ordered GeS0.25Se0.75 in Pm by HSE06@PBE => calculated smallest direct gap 1.528 eV
V2Hf2S7Se in P3m1 by PBE+D3(BJ) => formation energy -1.24 eV/atom
In3Ga3S2Se4 in Cm, -2% [100] uniaxial strain by DFT (LDA) => hole mass (harmonic mean over directions) 0.123 m_e, energy relative to the unstrained cell 1.102 meV/atom, uniaxial stress, positive in tension -0.751 GPa
Hg3Sb2 in Pn-3m by PET-OMAD-S (machine-learned potential) => formation energy 0.22 eV/atom
Ge2Bi2Te5 in Cm by DFT-PBE => density 6.564 g/cm³, mean distance to the nearest neighbour 2.881 Å, lattice constant a 13.85 Å, lattice constant b 6.209 Å, lattice constant c 9.780 Å, β of the conventional cell 133.7 °; vs experimental value: Ge2Bi2Te5 (trigonal, P-3m1): density 7.28 g/cm³ (87 K, from X-ray cell)
Hg2PI in R3m, +2.4% [11-20] uniaxial strain by PBE+D3(BJ) => volume 32.0 Å³/atom
Sc2HfSiO7 in Cm by MACE-MPA-0+D3(BJ) (machine-learned potential) => formation energy -3.50 eV/atom
Mg2AgCd in Fm-3m, -2% [111] uniaxial strain by DFT (LDA) => density of states within about 0.2 eV of the Fermi level 0.260 states/eV per atom, mean Fermi velocity 12.94 10⁵ m/s, energy relative to the unstrained cell 3.587 meV/atom, uniaxial stress, positive in tension -3.274 GPa
cubic perovskite CaHfO3 by HSEsol => calculated smallest direct gap 5.621 eV
Li6CS in P-6m2 by MACE-MPA-0 (machine-learned potential) => volume 12.1 Å³/atom
GaAs in P63/mmc by DFT-PBEsol (remark: doubtful) => energy relative to the wurtzite structure 264.9 meV/atom
AlB3N3P in Imm2, at 1.5 GPa by GFN1-xTB (tight binding) => calculated smallest direct gap 1.822 eV
EuSrO2 in Pm by DFT-r2SCAN => net magnetic moment 1.75 μB/atom
SnMoS4, sheet by DFT-PBE (remark: doubtful: the gap is so narrow that the bands may be inverted) => mean electron effective mass 0.85 m_e
Nb2O5 in Pmmn, +2% [001] uniaxial strain by r2SCAN+rVV10 => energy relative to the unstrained cell 3.423 meV/atom, uniaxial stress, positive in tension 3.679 GPa
ordered AlTe0.25Se0.25S0.5 in P3m1 by optB86b-vdW => hole mass (harmonic mean over directions) 0.311 m_e